Simulation summary

initially clean TiN(100) surface with H added to a coverage of 1.4 × 10¹⁴ cm⁻², recoil ejection of TiH from the surface, single 8.95 eV recoil event, entire TiH fragment knocked perpendicularly away from the surface, initially held by 5 Ti–N bonds with its Ti atom 1.75 Å lower than the highest atom, lateral cell area 0.71 nm², 0 K | r2SCAN molecular dynamics | PE gain (t = 119.8 fs): 7.78 eV | PE gain (t = 157.3 fs): 8.12 eV
WSe2 monolayer, one impact of a neutral 25 eV Kr atom, incident normally, aimed 0.1 Å from the top W atom, path 1.84 Å from an outermost Se and 1.87 Å from another outermost Se, slab at 0 K, depth is distance below the host's highest atom, negative above it | r2SCAN molecular dynamics (remark: one trajectory, not a mean) | PE gain (t = 689.7 fs): 8.73 eV
bare Si(100)-p(2×2) surface with asymmetric dimers, one impact of a neutral 25 eV N atom, incidence ⊥ surface, top-layer Si 1.79 Å off the incident axis, another Si 0.84 Å off it at depth 1.4 Å, slab T = 0 K, depth from the top host atom (+ below, − above) | r2SCAN molecular dynamics (remark: one trajectory, not a mean) | PE gain (t = 0.5 fs): -0.05 eV | PE gain (t = 3.9 fs): -0.15 eV | PE gain (t = 7.3 fs): -0.50 eV | PE gain (t = 10.6 fs): -1.33 eV | PE gain (t = 13.9 fs): -2.98 eV | PE gain (t = 17.1 fs): -2.66 eV
(101) surface of α-cristobalite (SiO2) with 4.9 F nm⁻², one impact of a neutral 50 eV Ar atom, incidence normal to the surface, impact site 0.1 Å from the uppermost Si atom, passing 0.72 Å from F sitting 1.3 Å above the top and 0.10 Å from Si sitting 0.1 Å below the top, target at 0 K, depths relative to the host's topmost atom, positive down | r2SCAN molecular dynamics (remark: one trajectory, not a mean) | PE gain (t = 209.9 fs): 20.07 eV
aminated monoclinic HfO2(001), with 3.8 bridging NH2 and 3.8 bridging OH per nm², then modified (added HCl: 5.7 per nm²), recoil ejection of Cl from the surface, kick along the outward normal to the Cl atom, which has no covalent bonds to the surface and lies 0.08 Å below the highest atom, 1.06 nm² cell at 0 K, one trajectory after a recoil of 1.248 eV | r2SCAN molecular dynamics (remark: may be off, as the trajectory didn't conserve energy well) | PE gain (t = 221.8 fs): 0.79 eV
clean Al(111) surface after addition of 3.6 F/nm², recoil ejection of AlF from the surface, collective outward surface-normal recoil of 5.645 eV on AlF, 3 Al-Al and 2 Al-F substrate bonds, Al 1.57 Å below the highest atom, 0.83 nm² cell, 0 K, one trajectory | r2SCAN molecular dynamics | PE gain (t = 12.34 fs): 1.07 eV | PE gain (t = 24.54 fs): 2.47 eV | PE gain (t = 40.47 fs): 3.41 eV | PE gain (t = 69.89 fs): 3.63 eV | PE gain (t = 112.39 fs): 3.45 eV | PE gain (t = 167.96 fs): 4.32 eV
initially bare Mo(110), then modified (added S: 4.8 per nm²), recoil ejection of Mo from the surface, kick along the outward normal to the Mo atom, which has 10 Mo-Mo and 1 Mo-S bonds to the surface and lies 1.83 Å below the highest atom, 0.84 nm² cell at 0 K, one trajectory after a recoil of 7.765 eV | r2SCAN molecular dynamics | PE gain (t = 14.6 fs): 1.05 eV | PE gain (t = 27.32 fs): 1.99 eV | PE gain (t = 44.01 fs): 2.74 eV | PE gain (t = 62.56 fs): 3.73 eV | PE gain (t = 80.07 fs): 4.66 eV | PE gain (t = 104.26 fs): 5.54 eV
initially bare α-Al2O3(0001), then modified (O replaced by 2 F: 5.1 per nm²), recoil ejection of AlF from the surface, kick along the outward normal to the group AlF as a whole, which has 2 Al-O and 2 Al-F bonds to the surface and whose Al lies 1.15 Å below the highest atom, 1.37 nm² cell at 0 K, one trajectory after a recoil of 7.644 eV | r2SCAN molecular dynamics (remark: may be off, as the trajectory didn't conserve energy well) | PE gain (t = 231.74 fs): 6.16 eV